DFT results

When the band of the rock of CH3 bonded to Si (mixed with the symmetric Si-O stretch of O bonded to two Si; the highest in wavenumber of 3 such; 2 modes per cell) at the reacting site after the step O-H* + O-SiMe2(NMe2)* → (O)2SiMe2* + HNMe2 (earlier: SiMe2(NMe2)2 binds at O-H and loses NMe2 as HNMe2) on amorphous SiO2 with 4.1 OH per nm² (1.5 nm² cell) is calculated with GGA-PBEsol (remark: not checked against measurements; one small patch, and a learned potential made the glass; the product may have lower forms; rough, from few k-points), the infrared intensity per cell, sum of the two in-plane polarizations is 240 km/mol.